- ScZnGaAl [Pmmm]: PBEsol polycrystalline Poisson's ratio ν (Hill average) 0.198, polycrystalline longitudinal elastic wave velocity vl 5.885 km s⁻¹, transverse wave speed cT in a polycrystalline solid 3.612 km s⁻¹, ΘD (elastic) 468.5 K
- cubic CrTi₃N₄ [Pm3̄m, no. 221]: BEEF-vdW polycrystalline Poisson's ratio ν (Hill average) 0.232, polycrystalline longitudinal elastic wave velocity vl 9.385 km s⁻¹, transverse wave speed cT in a polycrystalline solid 5.545 km s⁻¹, ΘD (elastic) 864.6 K
- cubic InNb₆Ti [Pm3̄, no. 200]: PBEsol polycrystalline Poisson's ratio ν (Hill average) 0.346, polycrystalline longitudinal elastic wave velocity vl 5.418 km s⁻¹, transverse wave speed cT in a polycrystalline solid 2.627 km s⁻¹, ΘD (elastic) 336.4 K
- cubic Ir₄LaSr [F4̄3m, no. 216]: r2SCAN polycrystalline Poisson's ratio ν (Hill average) 0.361, polycrystalline longitudinal elastic wave velocity vl 4.119 km s⁻¹, transverse wave speed cT in a polycrystalline solid 1.920 km s⁻¹, ΘD (elastic) 241.1 K
- cubic antiperovskite SnBa₃N: vdW-DF2 polycrystalline Poisson's ratio ν (Hill average) 0.314, polycrystalline longitudinal elastic wave velocity vl 3.164 km s⁻¹, transverse wave speed cT in a polycrystalline solid 1.648 km s⁻¹, ΘD (elastic) 165.5 K
- orthorhombic AgRhIr₂ [Pmm2, no. 25]: PBEsol polycrystalline Poisson's ratio ν (Hill average) 0.294, polycrystalline longitudinal elastic wave velocity vl 5.017 km s⁻¹, transverse wave speed cT in a polycrystalline solid 2.710 km s⁻¹, ΘD (elastic) 369.5 K
- Ba2ScBiO6 [Fm-3m]: PBEsol polycrystalline Poisson's ratio ν (Hill average) 0.240, polycrystalline longitudinal elastic wave velocity vl 5.911 km s⁻¹, transverse wave speed cT in a polycrystalline solid 3.457 km s⁻¹, ΘD (elastic) 467.8 K
- Pt2CuGe [Cmmm]: r2SCAN polycrystalline Poisson's ratio ν (Hill average) 0.421, polycrystalline longitudinal elastic wave velocity vl 3.976 km s⁻¹, transverse wave speed cT in a polycrystalline solid 1.465 km s⁻¹, ΘD (elastic) 204.1 K
- cubic ZrRb₂I₆ [Fm3̄m, no. 225]: PBEsol polycrystalline Poisson's ratio ν (Hill average) 0.292, polycrystalline longitudinal elastic wave velocity vl 2.059 km s⁻¹, transverse wave speed cT in a polycrystalline solid 1.117 km s⁻¹, ΘD (elastic) 107.1 K
- Ba2Ga3Si [P-6m2]: PBEsol polycrystalline Poisson's ratio ν (Hill average) 0.217, polycrystalline longitudinal elastic wave velocity vl 4.107 km s⁻¹, transverse wave speed cT in a polycrystalline solid 2.468 km s⁻¹, ΘD (elastic) 271.3 K
- cubic SrGeBr₆ [Fm3̄m, no. 225]: HISS polycrystalline Poisson's ratio ν (Hill average) 0.362
- AgNi4Sn [F-43m]: r2SCAN polycrystalline Poisson's ratio ν (Hill average) 0.382, polycrystalline longitudinal elastic wave velocity vl 4.739 km s⁻¹, transverse wave speed cT in a polycrystalline solid 2.070 km s⁻¹, ΘD (elastic) 295.2 K
- orthorhombic AlGaCuTa [Pmmm, no. 47]: PBEsol polycrystalline Poisson's ratio ν (Hill average) 0.263, polycrystalline longitudinal elastic wave velocity vl 5.319 km s⁻¹, transverse wave speed cT in a polycrystalline solid 3.017 km s⁻¹, ΘD (elastic) 410.2 K
- orthorhombic ZnAuZr₂ [Cmmm, no. 65]: PBEsol polycrystalline Poisson's ratio ν (Hill average) 0.356, polycrystalline longitudinal elastic wave velocity vl 4.218 km s⁻¹, transverse wave speed cT in a polycrystalline solid 1.996 km s⁻¹, ΘD (elastic) 252.9 K
- orthorhombic VTaCN [Imm2, no. 44]: PBEsol polycrystalline Poisson's ratio ν (Hill average) 0.229, polycrystalline longitudinal elastic wave velocity vl 7.498 km s⁻¹, transverse wave speed cT in a polycrystalline solid 4.447 km s⁻¹, ΘD (elastic) 684.4 K
- cubic SnSc₃O [Pm3̄m, no. 221]: r2SCAN polycrystalline Poisson's ratio ν (Hill average) 0.365, polycrystalline longitudinal elastic wave velocity vl 5.430 km s⁻¹, transverse wave speed cT in a polycrystalline solid 2.506 km s⁻¹, ΘD (elastic) 323.5 K